First-principles data

Q: What does r2SCAN meta-GGA give for RbYS2O8 (space group #13)?
A: The atomic volume is 14.5 A^3/atom.

Q: What does r2SCAN meta-GGA give for PdVNb (space group #2)?
A: The elastic shear modulus is 54.0 GPa, the Young modulus is 148 GPa, the Poisson ratio is 0.37, the crystallographic density D_x is 9.04 g/cc, the bulk modulus of elasticity is 194 GPa and the universal elastic anisotropy index is 1.2.

Q: What does HSE06 hybrid DFT give for AgGaS2 (space group Pmn21)?
A: The calculated band gap is 0.73 eV.
In experiments on AgGaS2 (phase not stated), the band gap is 2.7 eV (single crystal, approximate).

Q: What does r²SCAN+rVV10 give for AuK6I5 (space group #12)?
A: The d_NN(K–Au) is 3.39 Å and the d_NN(K–I) is 3.47 Å.

Task: estimate the r²SCAN shifted to the HSE06 gap result for EuCO3F (space group #5).
Answer: calculated energy difference ΔE (absorption onset minus band gap) 0.00 eV, direct optical absorption onset E_onset at 10 μm⁻¹ 2.43 eV, optical absorption coefficient for vertical transitions at a wavelength of 589 nm 0.00 per μm and ideal PCE at 0.5 μm absorber thickness (direct transitions only) 16.8 %

Task: estimate the r2SCAN meta-GGA result for PtRu3V2 (space group #141).
Answer: electric field gradient V_zz at V -1.21 ×10²¹ V/m², V-site field-gradient asymmetry parameter 0.26, V NQCC (absolute value) 1.52 MHz and highest ν_NQR(V) 0.323 MHz

Q: What does r²SCAN+U give for OsNiPbO6 (space group #149)?
A: The net magnetization is 0.20 T and the Fermi-level spin polarization is 51 %.

Task: estimate the r2SCAN meta-GGA result for Sc6NiGa3 (space group P21/m).
Answer: Sc 3d PDOS per atom integrated over occupied states 1.9, centroid of the occupied Sc 3d PDOS (E_F = 0) -1.53 eV, Ni 3d PDOS per atom integrated over occupied states 8.8, centroid of the occupied Ni 3d PDOS (E_F = 0) -2.12 eV, Ga 4s PDOS per atom integrated over occupied states 1.3 and centroid of the occupied Ga 4s PDOS (E_F = 0) -6.49 eV

Task: estimate the r2SCAN meta-GGA result for Ag2PdY (space group #63).
Answer: (ρλ)_max (worst transport axis) 32.4 ×10⁻¹⁶ Ω m²

Q: What does r2SCAN meta-GGA give for BaCa7Mg5 (space group Imm2) (remark: metallic, and in good metals electrons carry most of the heat)?
A: The Pugh ratio (K/G) is 2.02, the longitudinal sound velocity is 4.35 km/s, the v_t is 2.37 km/s, the average sound velocity is 2.65 km/s, the Θ_D is 239 K and the minimum lattice contribution to the thermal conductivity is 0.46 W/(m K).

Q: What does r2SCAN meta-GGA give for ordered Ni3Ge0.2Si0.8 (space group #123)?
A: The Ni 3d PDOS per atom integrated over occupied states is 8.9, the centroid of the occupied Ni 3d PDOS (E_F = 0) is -2.15 eV, the Ge 4s PDOS per atom integrated over occupied states is 1.5, the centroid of the occupied Ge 4s PDOS (E_F = 0) is -9.85 eV, the Ge 4p PDOS per atom integrated over occupied states is 3.0 and the centroid of the occupied Ge 4p PDOS (E_F = 0) is -5.04 eV.

Q: What does r²SCAN+U give for Ce4MgTi3O12 (space group P-1)?
A: The distance to the convex hull is 0.0 meV atom⁻¹ and the crystallographic density D_x is 6.22 g/cc.

Task: estimate the r²SCAN+U+rVV10 result for Fe2HgCl8 (space group #12).
Answer: d_NN(Fe–Cl) 2.15 Å and d_NN(Hg–Cl) 2.68 Å

Q: What does r2SCAN meta-GGA give for Ni12MgB5 (space group #71)?
A: The lightness in the CIE L*a*b* color space is 81, the CIELAB a* (+ red, − green) is 1, the b* is 2 and the C* value in CIELAB color space is 2.

Task: estimate the r2SCAN meta-GGA result for Zn6Au2Ba (space group #123).
Answer: d_NN(Au–Zn) 2.63 Å, distance between nearest zinc atoms 2.68 Å and d_NN(Ba–Au) 3.41 Å

Q: What does r²SCAN+rVV10 give for HgCuRbSe2 (space group #13)?
A: The average volume of rubidium atoms by Bader partitioning is 28.5 Å3, the average volume of copper atoms by Bader partitioning is 17.7 Å3, the average volume of mercury atoms by Bader partitioning is 23.6 Å3 and the average volume of selenium atoms by Bader partitioning is 33.4 Å3.

Task: estimate the r²SCAN shifted to the HSE06 gap result for Sr(HF2)F (space group P21/c).
Answer: long-wavelength index of refraction 1.41, high-frequency relative permittivity 2.00, n at 589 nm 1.42, birefringence Δn at long wavelengths 0.063, Δn(589 nm) 0.064 and V-number 110
When Sr(HF2)F (phase not stated) is measured, the refractive index is 1.418 (at 589 nm, least principal value).

Task: estimate the r2SCAN meta-GGA result for Al5Mn2Zr (space group #139).
Answer: (ρλ)_max (worst transport axis) 43.8 ×10⁻¹⁶ Ω m² and transport spin polarization -18 %

Q: What does r2SCAN meta-GGA give for Sr2Si5N8 (space group #31)?
A: The energy spacing of the two uppermost valence bands is 0.00 eV.

Task: estimate the r²SCAN+rVV10 result for Sb5Se5S2 (space group #12) (remark: elastically unstable).
Answer: 11 component of the elastic stiffness tensor in Voigt notation 53.7 GPa, 12 component of the elastic stiffness tensor in Voigt notation 32.5 GPa, 13 component of the elastic stiffness tensor in Voigt notation 12.1 GPa, 22 component of the elastic stiffness tensor in Voigt notation 79.6 GPa, 23 component of the elastic stiffness tensor in Voigt notation 11.9 GPa and 33 component of the elastic stiffness tensor in Voigt notation 41.3 GPa

Q: What does r²SCAN+rVV10 give for C12H12F4O8Zn (space group #2)?
A: The O 2p PDOS per atom integrated over occupied states is 4.7, the centroid of the occupied O 2p PDOS (E_VBM = 0) is -3.67 eV, the F 2p PDOS per atom integrated over occupied states is 5.2 and the centroid of the occupied F 2p PDOS (E_VBM = 0) is -5.90 eV.

Q: What does r2SCAN meta-GGA give for Nb4Mn2Si5 (space group Ibam)?
A: The total magnetic moment per atom is 0.00 μB/atom.

Q: What does r2SCAN meta-GGA give for filled skutterudite Co4LaP12?
A: The atomic volume is 14.0 A^3/atom.

Q: What does r2SCAN meta-GGA give for Sn2Zn3PtPd (space group #194)?
A: The D(E_F) is 0.25 per eV per atom.

Q: What does r2SCAN meta-GGA give for Ba2Cu5Si4 (space group C2/m)?
A: The (ρλ)_max (worst transport axis) is 36.5 ×10⁻¹⁶ Ω m².

Q: What does r²SCAN+rVV10 give for N2H8ZnF4 (space group #14)?
A: The atomic volume is 7.6 A^3/atom.

Task: estimate the r²SCAN+rVV10 result for Al4La5Br4 (space group #140).
Answer: (ρλ)_max (worst transport axis) 52.6 ×10⁻¹⁶ Ω m²

Task: estimate the r2SCAN meta-GGA result for AuPd2BaP (space group #129).
Answer: free-carrier plasma frequency 2.58 eV, √⟨v_F²⟩ 2.88 ×10⁵ m/s, ρλ 26.9 ×10⁻¹⁶ Ω m², minimum plasma frequency 1.91 eV, Drude plasma energy (maximum over directions) 3.55 eV and ρλ product along the best axis 17.4 ×10⁻¹⁶ Ω m²

Task: estimate the r2SCAN meta-GGA result for Sr2PdGe2 (space group C2/m).
Answer: mean Bader effective charge Q_B of Sr 1.37 e, mean Bader effective charge Q_B of Pd -0.92 e and mean Bader effective charge Q_B of Ge -0.91 e

Task: estimate the r2SCAN meta-GGA result for Ga4Ir2RuMg (space group #166).
Answer: atomic volume 14.2 A^3/atom

Q: What does r2SCAN meta-GGA give for the 193Ir Mössbauer effect in IrRuAlO6 (space group #163)?
A: The iridium isomer shift referenced to metallic iridium is -0.61 mm/s.

Q: What does r²SCAN+rVV10 shifted to the HSE06 gap give for C20H12Ag2O4 (space group C2/c)?
A: The index of refraction at 589 nm along a principal axis tilted 21° from a is 1.70, the real part of the refractive index for E ∥ b at 589 nm is 2.02 and the n (λ = 589 nm, E at 45° to c) is 2.10.